crystal; system; method; remark; result
a-InGaZnO4 surface, OH coverage 6.9 nm⁻²; "reaction O-H* + O-Zr(C5H5)(NMe2)2* → (O)2Zr(C5H5)(NMe2)* + HNMe2 (later ligand exchange; following O-H* + ZrCp(NMe2)3 → O-Zr(C5H5)(NMe2)2* + HNMe2; the grafted Zr is bonded to two O of the surface), periodic surface cell, 1.16 nm²"; rev-vdW-DF2//r2SCAN+rVV10; "r2SCAN+rVV10 missed its lab check on barriers; a higher saddle may lie on the way; may be largely strain; one patch of a glass that a learned potential made; the path ends above the lowest product, and the step's own rise may be far lower"; overall kinetic barrier for reaction and desorption (largest cumulative climb between any state and a later one) 1.43 eV
Cl diffusion into the Al-terminated Al3Ti(110) surface; 1.4 Cl/nm², surface → subsurface (2.15–5 Å), most stable sites; BEEF-vdW on rescaled rev-vdW-DF2 geometries; "not checked against measurements; the saddle leads to a state with a displaced host atom"; effective barrier for the overall process, ZPE not included 5.91 eV
bixbyite In2O3(111) with a bridging hydroxyl coverage of 3.4 OH/nm²; reaction O-H* + SiH3(NiPr2) → O-SiH3* + HNiPr2 (first ligand exchange), periodic surface cell, 1.78 nm²; rev-vdW-DF2//r2SCAN+rVV10; "r2SCAN+rVV10 missed its lab check on barriers; a barrierless path may exist; a lower path may exist; the path ends above the lowest product, and the step's own rise may be far lower; the saddle may be that of another motion"; overall kinetic barrier for reaction and desorption (largest cumulative climb between any state and a later one) 1.09 eV
(01-12) InF3 surface; ligand transfer F* + Si(CH3)3(NMe2) → NMe2* + SiF(CH3)3, which hands NMe2 to a top In atom (originally bonded to 6 F), 1.17 nm^2 surface supercell; rev-vdW-DF2//r2SCAN+rVV10; "r2SCAN+rVV10 missed its lab check on barriers; a lower path may exist; includes a rearrangement after desorption"; overall barrier height with desorption, max(Ej − Ei) for state j after state i 0.81 eV
alpha-AlF3 (01-12), 6-fold coordinated site; ligand transfer F* + B(CH3)3 → CH3* + BF(CH3)2, which hands CH3 to a top Al atom (originally bonded to 6 F), 1.92 nm^2 surface supercell; HSE06-D3(BJ)//r2SCAN+rVV10; "r2SCAN+rVV10 missed its lab check on barriers; a higher saddle may lie on the way; a more strongly bound state lies off this path; the saddle may be that of another motion"; overall barrier height with desorption, max(Ej − Ei) for state j after state i 1.16 eV
hydroxylated α-Al2O3(0001) with 15.3 bridging OH/nm²; reaction O-H* + SiMe3(OEt) → O-SiMe3* + EtOH (first ligand exchange), periodic surface cell, 1.37 nm²; ωB97M-V//r2SCAN+rVV10; "r2SCAN+rVV10 missed its lab check on barriers; the path ends above the lowest product, and the step's own rise may be far lower"; overall kinetic barrier for reaction and desorption (largest cumulative climb between any state and a later one) 2.37 eV
inward hopping of C atoms at the stepped (10-15) facet of Ru; C at 1.0 at./nm², from its strongest binding site on the surface to its strongest within 2.15 Å below it; r2SCAN+rVV10 on rescaled rev-vdW-DF2 geometries; "the same calculation in rev-vdW-DF2 missed its lab check; a lower route may have been missed"; effective barrier for the overall process, ZPE not included 0.96 eV
outward migration of atomic fluorine at the silicon-terminated (011) surface of IrSi; lattice parameters ordered b < a < c, 1.3 atoms nm⁻² F, F moving from its lowest-energy site at 0–2.15 Å depth up to its lowest-energy site on the surface; RPBE on rescaled rev-vdW-DF2 geometries; "not checked against measurements; a host atom moved far off its site; the saddle leads to a state with a displaced host atom"; effective barrier for the overall process, ZPE not included 1.53 eV
YF3(010); ligand transfer F* + HCl → Cl* + HF, which hands Cl to a top Y atom (originally bonded to 8 F), 1.66 nm² cell; rev-vdW-DF2//r2SCAN+rVV10; "r2SCAN+rVV10 missed its lab check on barriers; a lower path may exist; a more strongly bound state lies off this path"; overall barrier height with desorption, max(Ej − Ei) for state j after state i 0.57 eV
outward migration of atomic oxygen at the silicon-terminated (011) surface of PtSi; cell axes b < a < c, 1.3 O per nm², starting at the favoured site 2.37–4.73 Å deep and ending at the favoured site ≤ 2.37 Å deep; BEEF-vdW on rescaled rev-vdW-DF2 geometries; not checked against measurements; effective barrier for the overall process, ZPE not included 0.78 eV
H-covered InN(0001) surface; reaction NH2(g) + H* → NH3(g) (abstraction by a radical) at a surface In atom, 0.75 ML H coverage, 1.30 nm² surface cell; rev-vdW-DF2//r2SCAN+rVV10; "r2SCAN+rVV10 missed its lab check on barriers; its electronic state is in doubt; no saddle was found"; overall kinetic barrier for reaction and desorption (largest cumulative climb between any state and a later one) 1.32 eV
otherwise clean Ge(001)-2×1 with one P atom as the first atom's dimer partner; reaction Cl* + H* → HCl(g) (recombinative desorption) at neighbouring atoms of two dimers in one row (Ge-Cl and Ge-H), periodic surface cell, 2.56 nm²; HSE06-D3(BJ)//r2SCAN+rVV10; "r2SCAN+rVV10 missed its lab check on barriers; its electronic state is in doubt"; overall kinetic barrier for reaction and desorption (largest cumulative climb between any state and a later one) 2.11 eV